First-principles data

[HSE06 at r2SCAN's lattice] 4H-SiC, Cl dopant on a C site (Cl_C), polytype 4H, total charge Q = 0, local symmetry Cs: mean Cl–Si distance (defect Cl to 2 Si neighbours) = 2.220 angstrom
[r2SCAN] AlAs (F-43m) with O on 1.56% of the As sites (3.4×10²⁰ cm⁻³), periodic array of neutral dopants, at the undoped r2SCAN lattice, site symmetry 3m, no spin-orbit coupling (remark: not checked against measurements): change in VBM energy due to doping, with the host atom cores as reference = -0.010 eV, retained spectral weight at the valence band maximum (VBM) = 94 %, projection of the VBM state onto O = 0.2 %, minority-minus-majority spin splitting of the valence band maximum (VBM) = 0.005 eV, doping-induced conduction band edge shift (aligned at the host cores) = 0.033 eV, spectral weight PKm(k) of the conduction band edge state = 92 %
[rev-vdW-DF2] CH2CHCH2/IrSi(011) (b < a < c setting, Si-terminated) with 5.1 Cl/nm² preadsorbed, simulation cell of 1.57 nm² in the surface plane (remark: this method missed its lab check on clean surfaces): formation energy with CH4(g) and H2(g) as reference states = 2.68 eV, ΔΔE_ads vs. clean surface (positive = weaker binding) = 0.82 eV
[r2SCAN with a full core hole] amorphous In-Ga-Zn-O (In:Ga:Zn = 5:1:6), O atom (neighbours Zn at 1.91 Å (which has 4 O), In at 2.06 Å (5 O), In at 2.16 Å (6 O)), sample 7, generated by quenching, no defect introduced, smeared by 1 eV, energy axis anchored to the peak position measured for ZnO (remark: such values missed their lab check; a learned potential made the glass): O K-edge onset energy (σ = 0.25 Mb) = 531.57 eV, intensity-weighted mean energy of the O K-edge absorption (528–548 eV) = 538.10 eV, photon energy of the 1st of 2 absorption maxima at the oxygen K edge = 534.0 eV, photon energy of O K-edge absorption peak 2 of 2 = 538.8 eV
[RPBE//rev-vdW-DF2] SiH3CH3* on Si-terminated NbSi2(10-12) precovered by N(CH3)2* at 3.9 nm⁻², simulation cell of 1.53 nm² in the surface plane (remark: the same calculation in rev-vdW-DF2 missed its lab check on clean surfaces; an adsorbed state may be short-lived; it binds differently on the clean surface): ΔΔE_ads vs. clean surface (positive = weaker binding) = 0.32 eV
[LDA] wurtzite-type Zn0.67Mg0.33O containing Al at 12.5% of cation sites and charge-balancing cation vacancies at 6.25% of cation sites, zero stress, one Zn23Mg16Al6O48 SQS supercell, best unconstrained minimum-energy path found for switching 48 f.u. (remark: not checked against measurements): polarization switching barrier = 16.3 meV per formula unit
[r2SCAN] polar Pca2₁ phase of Hf0.5Zr0.5O2 with 12.5 cat.% Ce, (001)-oriented film at -2% epitaxial strain, biaxial, one Hf14Zr14Ce4O64 special quasirandom structure, uniform switching in which polar layers become spacers and vice versa (remark: the same calculation in r2SCAN+rVV10 missed its lab check; real films switch at far lower fields): intrinsic coercive field from the maximum slope of the switching path, forward = 10.5 MV/cm, intrinsic coercive field for backward switching, from the steepest slope of the energy path = 9.0 MV/cm
[transition-state theory on HSE06-D3(BJ)//r2SCAN+rVV10] amorphous SiO2 with 1.4 free OH per nm², etch step (*O)3Si(OH) + HCl(g) → (*O)2SiCl(OH) + *OH (HCl breaking the Si-O back bond), at the Si that starts bonded to O at 1.62, O at 1.63, O at 1.65 and O at 1.66 Å, whose 1.66 Å bond breaks, 1.45 nm² cell (remark: r2SCAN+rVV10 missed its lab check on barriers; one patch of a glass that a learned potential made; one site of one small amorphous model; the surface is metastable, as it has a lower form): decadic logarithm of the barrier-crossing frequency per vacant site in s⁻¹ from the gas at 1 Torr and 25 °C = -6.3, decadic logarithm of the barrier-crossing frequency per vacant site in s⁻¹ from the gas at 1 Torr and 250 °C = -2.6, decadic logarithm of the barrier-crossing frequency per vacant site in s⁻¹ from the gas at 1 Torr and 600 °C = -0.5, log₁₀ of the surface reaction rate constant k (s⁻¹) from the adsorbed state at 25 °C = -2.2, log₁₀ of the surface reaction rate constant k (s⁻¹) from the adsorbed state at 250 °C = 4.0, log₁₀ of the surface reaction rate constant k (s⁻¹) from the adsorbed state at 600 °C = 7.3